When the band of the Hf-N stretch of N bonded to two C and Hf (mixed with the torsion of CH3 bonded to N; one mode per cell) at the reacting site after the step SiMe2(NMe2)2 → SiMe2(NMe2)* + NMe2* on adsorbate-free monoclinic HfO2(-111) (1.3 nm² cell) is calculated with DFT (PBEsol) (remark: the product may have lower forms), the mean bond distance of the stretching bonds is 2.080 Å.